Calculated properties

According to HSE06 on r2SCAN geometries, an In atom (bonded to 5 O; 3.84 Å from the defect) at an O vacancy (charge +2; the missing O was bonded to 2 In and 2 Ga; nearest metals Ga at 2.0 Å, Ga at 2.1 Å, In at 2.6 Å, In at 2.7 Å and In at 3.6 Å) in amorphous In-Ga mixed oxide with a molar In-to-Ga ratio of 3:1 (remark: such values missed their lab check, which had only other elements; a learned potential made the glass) has a ¹¹⁵In quadrupolar coupling constant C_Q of 212 MHz.

At the HSE06 on r2SCAN geometries level, an In atom (bonded to 6 O; 3.29 Å from the defect) at an O vacancy with one H 3.5 Å away (charge -1; as H on metal; the missing O was bonded to 1 Ga and 3 Zn; the metals nearest to the vacant site are Zn at 1.5 Å, Ga at 1.7 Å, Zn at 2.0 Å, In at 3.3 Å and Ga at 3.5 Å) in amorphous In-Ga-Zn oxide (In:Ga:Zn = 3:2:1) (remark: such values missed their lab check, which had only other elements; a learned potential made the glass; metals trap two of the electrons, and in HSE06 such forms are almost never as stable as charge +1) shows a ¹¹⁵In quadrupolar coupling constant C_Q of 196 MHz.

At the HSE06 on r2SCAN geometries level, an In atom (bonded to 6 O; 2.58 Å from the defect) at an O vacancy with one H 4.4 Å away (charge -1; as H on metal; the missing O was bonded to 2 In and 2 Zn; the metals nearest to the vacant site are In at 1.8 Å, In at 2.0 Å, Zn at 2.2 Å, Zn at 3.2 Å and In at 3.5 Å) in amorphous In-Zn mixed oxide with a molar In-to-Zn ratio of 2:1 (remark: such values missed their lab check, which had only other elements; a learned potential made the glass; the structure isn't a minimum in HSE06; it may ionize in a larger cell; metals trap two of the electrons, and in HSE06 such forms are almost never as stable as charge +1) shows a ¹¹⁵In quadrupolar coupling constant C_Q of -133 MHz.

According to HSE06 on r2SCAN geometries, an In atom (bonded to 6 O; 3.40 Å from the defect) at an O vacancy holding one H (charge +1; as H on metal; the missing O was bonded to 2 In and 1 Ga; nearest metals In at 1.9 Å, Ga at 2.0 Å, In at 2.5 Å, In at 3.4 Å and In at 3.4 Å) in amorphous In-Ga oxide (In:Ga = 2:1) (remark: such values missed their lab check, which had only other elements; a learned potential made the glass) has a ¹¹⁵In quadrupolar coupling constant C_Q of 130 MHz.

According to HSE06 on r2SCAN geometries, an In atom (bonded to 6 O; 2.99 Å from the defect) at interstitial H (charge -1; as a hydroxyl; nearest metals Ga at 2.4 Å, Ga at 2.4 Å, In at 3.0 Å, In at 3.0 Å and Zn at 3.3 Å) in amorphous InGaZnO_x (In/Ga/Zn molar ratio 3/1/1) (remark: such values missed their lab check, which had only other elements; a learned potential made the glass; metals trap two of the electrons, and in HSE06 such forms are almost never as stable as charge +1; includes a lasting rearrangement of the glass) has a ¹¹⁵In quadrupolar coupling constant C_Q of -165 MHz.

At the r²SCAN level, an In atom (bonded to 5 O at 2.12 to 2.26 Å) in amorphous In-Ga mixed oxide with a molar In-to-Ga ratio of 1:1 (quenched sample no. 5, free of defects) (remark: such values missed their lab check, which had only other elements; a learned potential made the glass; the sign means little, as η is near 1) shows a ¹¹⁵In quadrupolar coupling constant C_Q of -247 MHz and a quadrupole asymmetry parameter η of 0.98.